Calculations on a (001)-oriented slab of Ta₅Mo₂ (roughly 14 Å in thickness, corresponding to a {310} face of the cubic parent) with PBEsol yield a density of states within about 0.2 eV of the Fermi level of 0.853 states/eV per atom.

Calculations on the TiTa₄Nb₅(101) surface in P4/mmm (9.6 Å thick) with rev-vdW-DF2 (remark: doubtful) yield a density of states within about 0.2 eV of the Fermi level of 1.233 states/eV per atom.

Calculations on Au₅Zn₄Ge in P4/mmm with HISS yield a density of states within about 0.2 eV of the Fermi level of 0.197 states/eV per atom.

With LDA, we obtain for the Ni₃AgAl₄(110) surface in P4/mmm (10.2 Å thick) a density of states within about 0.2 eV of the Fermi level of 0.378 states/eV per atom.

With HSE06, we obtain for the (0001) surface of Ti2Mo5 in R-3m (6.4 Å film) a density of states within about 0.2 eV of the Fermi level of 1.277 states/eV per atom.

With r2SCAN, we obtain for a (100) film of LaZnGa3 (about 9 Å thick, with In for the outermost Ga) (remark: doubtful) a density of states within about 0.2 eV of the Fermi level of 0.323 states/eV per atom.

With PBEsol, we obtain for TiMoN in I4₁md a density of states within about 0.2 eV of the Fermi level of 0.834 states/eV per atom.

Calculations on the IrAl₂(101̄0) surface in P6̄2m (12.3 Å thick) with PBEsol yield a density of states within about 0.2 eV of the Fermi level of 0.365 states/eV per atom.

With optB88-vdW, we obtain for a (100)-oriented slab of NbPt₆Ni₂ (approximately 11 Å thick, indexed in the ordered unit cell, with Ir on the outermost Pt sites) a density of states within about 0.2 eV of the Fermi level of 1.114 states/eV per atom.

Calculations on the Au₂Cu(001) surface in I4/mmm (11.4 Å thick) with r2SCAN (remark: doubtful) yield a density of states within about 0.2 eV of the Fermi level of 0.243 states/eV per atom.

With PBEsol, we obtain for the Pd₃Cu₂In(010) surface in Cmmm (18.5 Å thick) a density of states within about 0.2 eV of the Fermi level of 0.289 states/eV per atom.

With vdW-DF2, we obtain for a (110)-oriented slab of FeCo₅Al₄ (thickness ≈ 8 Å, Ga substituted for the outermost Al) a density of states within about 0.2 eV of the Fermi level of 0.655 states/eV per atom, a spin polarisation near the Fermi level of -9.22 % and a largest spin moment on one atom of 2.722 μB.

With r2SCAN+SOC, we obtain for a 2D form of TaW₂SnS₈ in Cm (2-layer stack) a density of states within about 0.2 eV of the Fermi level of 0.274 states/eV per atom.

With r2SCAN, we obtain for the U₂SbN₂(100) surface in I4/mmm (5.7 Å thick) a density of states within about 0.2 eV of the Fermi level of 0.533 states/eV per atom, a spin polarisation near the Fermi level of 86.66 % and a largest spin moment on one atom of 1.995 μB.

With mBEEF, we obtain for the (0001) surface of Co2Ga2Sn in P-3m1 (14.6 Å film) a density of states within about 0.2 eV of the Fermi level of 0.741 states/eV per atom.

With N12, we obtain for a (001)-oriented slab of Au₆Cu₅In (~13 Å thick ({110} of the parent cubic lattice), outermost Au replaced by Ni) a density of states within about 0.2 eV of the Fermi level of 0.445 states/eV per atom.